Computed values

Crystal & System & Theory & Remark & Absorption cross-section at the only O K-edge peak [Mb] \\
\hline
amorphous Ga-Zn oxide (Ga:Zn = 1:2) & mean spectrum of 8 random O atoms, defect-free, quenched sample 2, 1 eV broadening, energy scale calibrated to ZnO's measured peak & r2SCAN with a full core hole & not checked against measurements; a learned potential made the glass & 1.13 \\